Calculated properties

| Formula | Case | Method | Remark | Result |
|---|---|---|---|---|
| short-circuited MIM structure (insulator: wurtzite AlN(0001), electrodes: TiN(110)) | 8 cation planes thick, rock-salt TiN strained to fit the film, abrupt single-domain model, at the interface that the polarization points away from | r²SCAN+rVV10 | not checked against measurements; the electrode is strained by up to 6.0% | number of contacts from film N to electrode Ti, normalized by interface area 10.8 per nm²; smallest interatomic separation between film-side N and electrode-side Ti 1.98 Å; average N–Ti contact length (N in the film, Ti in the electrode) 2.19 Å; number of contacts from film Al to electrode Ti, normalized by interface area 16.8 per nm²; smallest interatomic separation between film-side Al and electrode-side Ti 2.70 Å; average Al–Ti contact length (Al in the film, Ti in the electrode) 3.04 Å |
| short-circuited MIM structure (insulator: wurtzite Al0.67Sc0.33N(0001), electrodes: TiN(001)) | thickness: 8 cation planes, alloy ordering: zigzag chains of the minority cation, electrodes: B1 TiN strained to the film, model: abrupt, single-domain, interface: the one P points away from | r²SCAN+rVV10 | not checked against measurements; the electrode is strained by up to 5.6% | number of contacts from film N to electrode Ti, normalized by interface area 9.6 per nm²; smallest interatomic separation between film-side N and electrode-side Ti 1.98 Å; average N–Ti contact length (N in the film, Ti in the electrode) 2.18 Å; number of contacts from film Sc to electrode N, normalized by interface area 3.6 per nm²; smallest interatomic separation between film-side Sc and electrode-side N 2.62 Å; average Sc–N contact length (Sc in the film, N in the electrode) 2.71 Å |
| a shorted capacitor of wurtzite Al0.75Sc0.25N (0001) between Ti-ended TiB2(0001) electrodes | 8 cation planes thick, ordered alloy with zigzag chains of the rarer cation, AlB2-type TiB2 strained to fit the film, abrupt single-domain model, at the interface that the polarization points away from | r²SCAN+rVV10 | not checked against measurements; the electrode is strained by up to 6.8% | number of contacts from film N to electrode Ti, normalized by interface area 11.1 per nm²; smallest interatomic separation between film-side N and electrode-side Ti 1.97 Å; average N–Ti contact length (N in the film, Ti in the electrode) 1.99 Å; number of contacts from film Sc to electrode Ti, normalized by interface area 8.4 per nm²; smallest interatomic separation between film-side Sc and electrode-side Ti 3.11 Å; average Sc–Ti contact length (Sc in the film, Ti in the electrode) 3.12 Å |